DFT results

At the DFT-r2SCAN level, Be11C4N2 in P63mc shows a density of 2.51 g cm⁻³, an energy above the convex hull of competing phases of 60 meV/atom and an energy of cohesion of 5.32 eV atom⁻¹.
According to DFT-r2SCAN, post-perovskite CaPtO3 has a density of 8.23 g cm⁻³, an energy above the convex hull of competing phases of -16 meV/atom and an energy of cohesion of 5.05 eV atom⁻¹.
According to r2SCAN+rVV10, RbScI3 in Pnma has a density of 4.42 g cm⁻³, an energy of cohesion of 3.29 eV atom⁻¹ and a D(E_F) of 0.083 per eV per atom.
According to r2SCAN+rVV10, magnesium hexafluorozirconate in R-3 has a density of 3.48 g cm⁻³, an energy above the convex hull of competing phases of 18 meV/atom and an energy of cohesion of 5.63 eV atom⁻¹.
At the DFT-PBE level, orthorhombic perovskite CsEuBr3 in Pnma shows a density of 4.19 g cm⁻³, an energy above the convex hull of competing phases of -19 meV/atom and an energy of cohesion of 3.34 eV atom⁻¹.
At the DFT-r2SCAN level, NaLuPd6O8 in Pm-3 shows a density of 8.46 g cm⁻³, an energy above the convex hull of competing phases of -20 meV/atom, an energy of cohesion of 4.55 eV atom⁻¹ and a D(E_F) of 0.14 per eV per atom.
According to DFT-r2SCAN, CoF3 in C2/c has a density of 4.00 g cm⁻³, an energy above the convex hull of competing phases of -120 meV/atom and an energy of cohesion of 4.00 eV atom⁻¹. Experimentally, CoF3 (R-3c) has a density of 3.89 g/cm³ (293 K) and a cohesive energy of 3.77 eV per atom (heats of formation).
At the r2SCAN+rVV10 level, copper(I) iodide in P3m1 shows a density of 6.04 g cm⁻³, an energy above the convex hull of competing phases of 14 meV/atom and an energy of cohesion of 2.97 eV atom⁻¹. Measurements on CuI (F-43m) find a density of 5.63 g/cm³ (298 K) and a cohesive energy of 2.66 eV per atom (heats of formation).
According to r2SCAN+rVV10, Ba2Rh4GaSb in P-3m1 has a density of 7.61 g cm⁻³, an energy above the convex hull of competing phases of 125 meV/atom, an energy of cohesion of 4.73 eV atom⁻¹ and a D(E_F) of 0.74 per eV per atom.
At the r2SCAN+U level, double perovskite Mn2FeReO6 shows a density of 6.90 g cm⁻³ and an energy above the convex hull of competing phases of 55 meV/atom.
According to DFT-r2SCAN, AgPtO3 in Cc has a density of 10.12 g cm⁻³, an energy of cohesion of 3.65 eV atom⁻¹ and a D(E_F) of 0.23 per eV per atom.
At the DFT-r2SCAN level, SrNi2P4 in I4/mmm shows a density of 4.62 g cm⁻³, an energy above the convex hull of competing phases of -26 meV/atom, an energy of cohesion of 4.25 eV atom⁻¹ and a D(E_F) of 0.30 per eV per atom.
According to DFT-r2SCAN, Mg(N3)2 in Fd-3m has a density of 0.46 g cm⁻³, an energy above the convex hull of competing phases of 321 meV/atom and an energy of cohesion of 4.26 eV atom⁻¹.
At the DFT-r2SCAN level, Rb2Cu2ZrS4 in C2/m shows a density of 4.35 g cm⁻³ and an energy of cohesion of 4.26 eV atom⁻¹.
According to DFT-r2SCAN, potassium hexachloroniobate(IV) in P4/mnc has a density of 2.57 g cm⁻³, an energy above the convex hull of competing phases of -45 meV/atom and an energy of cohesion of 3.68 eV atom⁻¹.
At the DFT-r2SCAN level, BeAlB2 in P3m1 shows a density of 2.54 g cm⁻³, an energy of cohesion of 4.90 eV atom⁻¹ and a D(E_F) of 0.171 per eV per atom.
At the DFT-PBE level, Ta2VCo3 in R-3m shows a density of 12.35 g cm⁻³, an energy above the convex hull of competing phases of -40 meV/atom, an energy of cohesion of 6.40 eV atom⁻¹ and a D(E_F) of 1.09 per eV per atom.
At the r2SCAN+U level, FeReF7 in Cm shows a density of 4.86 g cm⁻³.
At the r2SCAN+rVV10 level, KTiNbO5 in Pnma shows a density of 3.90 g cm⁻³, an energy above the convex hull of competing phases of 20 meV/atom and an energy of cohesion of 6.37 eV atom⁻¹.
According to r2SCAN+U, SrPb2NiO6 in R3 has a density of 8.04 g cm⁻³ and an energy above the convex hull of competing phases of 58 meV/atom.
At the DFT-r2SCAN level, V4Ni2N in Fd-3m shows a density of 7.13 g cm⁻³, an energy above the convex hull of competing phases of -31 meV/atom and an energy of cohesion of 5.30 eV atom⁻¹.
According to r2SCAN+rVV10, CsLaS2 in R-3m has a density of 4.31 g cm⁻³, an energy above the convex hull of competing phases of -128 meV/atom and an energy of cohesion of 4.97 eV atom⁻¹.
At the DFT-r2SCAN level, EuCu4Al8 in I4/mmm shows a density of 5.23 g cm⁻³, an energy above the convex hull of competing phases of -23 meV/atom, an energy of cohesion of 3.90 eV atom⁻¹ and a D(E_F) of 0.22 per eV per atom.
At the DFT-PBE level, Sr7Au3 in P63mc shows a density of 5.15 g cm⁻³, an energy above the convex hull of competing phases of -5 meV/atom, an energy of cohesion of 2.58 eV atom⁻¹ and a D(E_F) of 0.72 per eV per atom.